[r²SCAN] CaLa3Al6Th4Si6O10 (space group R3m, No. 160): mass per unit volume = 5.74 g/cm³, decomposition energy (negative if stable) = 55 meV atom⁻¹, E_coh = 6.13 eV/atom, density of states at the Fermi level = 0.07 per eV per atom
[r²SCAN+rVV10] BaSe2 (space group I4/mcm): calculated VBM–CBM gap = 1.14 eV